Simulation summary

ScPd<sub>2</sub>Ga<sub>2</sub> (P-3m1, no. 164) was studied in PET-OMAD-S (machine-learned potential), where its elastic modulus C<sub>44</sub> equals 15.39 GPa, its Poisson's ratio (Hill) equals 0.367, its aggregate compressional wave velocity V<sub>P</sub> equals 4.543 km/s, its shear sound speed (polycrystalline) equals 2.084 km/s and its θ<sub>D</sub>^el equals 270.4 K.
Within SevenNet-0 (machine-learned potential), CuGaSi<sub>2</sub>O<sub>6</sub> (R32, no. 155) is found to have an elastic modulus C<sub>44</sub> of 78.81 GPa, a Poisson's ratio (Hill) of 0.406, an aggregate compressional wave velocity V<sub>P</sub> of 7.120 km/s, a shear sound speed (polycrystalline) of 2.830 km/s and a θ<sub>D</sub>^el of 462.4 K.
Within PET-MAD-S 1.6 (machine-learned potential), TiZrSn<sub>2</sub>As<sub>2</sub> (P4mm, no. 99) is found to have an elastic modulus C<sub>44</sub> of 13.41 GPa and a Poisson's ratio (Hill) of 0.355.
MgZn<sub>4</sub>O<sub>5</sub> (R-3m, no. 166) was studied in SevenNet-0 (machine-learned potential), where its elastic modulus C<sub>44</sub> equals 43.38 GPa, its Poisson's ratio (Hill) equals 0.362, its aggregate compressional wave velocity V<sub>P</sub> equals 6.313 km/s, its shear sound speed (polycrystalline) equals 2.937 km/s and its θ<sub>D</sub>^el equals 455.9 K.
Within PET-OMat-S (machine-learned potential), ScNb<sub>2</sub>Ru<sub>3</sub> (P4/mmm, no. 123) is found to have an elastic modulus C<sub>44</sub> of 71.70 GPa, a Poisson's ratio (Hill) of 0.320, an aggregate compressional wave velocity V<sub>P</sub> of 5.662 km/s, a shear sound speed (polycrystalline) of 2.913 km/s and a θ<sub>D</sub>^el of 383.3 K.
Within SevenNet-l3i5 (machine-learned potential), SrOs2O6 (P-31m) is found to have an elastic modulus C<sub>44</sub> of 26.20 GPa, a Poisson's ratio (Hill) of 0.342, an aggregate compressional wave velocity V<sub>P</sub> of 4.087 km/s, a shear sound speed (polycrystalline) of 2.004 km/s and a θ<sub>D</sub>^el of 275.5 K.
MgHg<sub>4</sub>S<sub>4</sub>Se (R3m, no. 160) was studied in PBEsol, where its elastic modulus C<sub>44</sub> equals 13.14 GPa, its Poisson's ratio (Hill) equals 0.376, its aggregate compressional wave velocity V<sub>P</sub> equals 3.399 km/s, its shear sound speed (polycrystalline) equals 1.515 km/s and its θ<sub>D</sub>^el equals 172.9 K.
RuNi<sub>2</sub>Cu (P-6m2, no. 187) was studied in PET-OMat-S (machine-learned potential), where its elastic modulus C<sub>44</sub> equals 70.06 GPa, its Poisson's ratio (Hill) equals 0.320, its aggregate compressional wave velocity V<sub>P</sub> equals 5.518 km/s, its shear sound speed (polycrystalline) equals 2.838 km/s and its θ<sub>D</sub>^el equals 413.8 K.
Zr5Nb3 (P4/mmm) was studied in PET-OMAD-S (machine-learned potential), where its elastic modulus C<sub>44</sub> equals 13.28 GPa, its Poisson's ratio (Hill) equals 0.446, its aggregate compressional wave velocity V<sub>P</sub> equals 3.704 km/s, its shear sound speed (polycrystalline) equals 1.155 km/s and its θ<sub>D</sub>^el equals 143.9 K.
Within PET-OMat-S (machine-learned potential), WCoIrRh (I-4m2, no. 119) is found to have an elastic modulus C<sub>44</sub> of 183.4 GPa, a Poisson's ratio (Hill) of 0.265, an aggregate compressional wave velocity V<sub>P</sub> of 5.345 km/s, a shear sound speed (polycrystalline) of 3.021 km/s and a θ<sub>D</sub>^el of 416.7 K.
Nb<sub>3</sub>WMo<sub>4</sub> (P4/mmm, no. 123) was studied in MACE-MPA-0 (machine-learned potential), where its elastic modulus C<sub>44</sub> equals 59.30 GPa, its Poisson's ratio (Hill) equals 0.351, its aggregate compressional wave velocity V<sub>P</sub> equals 6.172 km/s, its shear sound speed (polycrystalline) equals 2.953 km/s and its θ<sub>D</sub>^el equals 387.3 K.
Within r2SCAN, NbVW2 (Fm-3m) is found to have an elastic modulus C<sub>44</sub> of 45.23 GPa, a Poisson's ratio (Hill) of 0.384, an aggregate compressional wave velocity V<sub>P</sub> of 4.950 km/s, a shear sound speed (polycrystalline) of 2.145 km/s and a θ<sub>D</sub>^el of 288.3 K.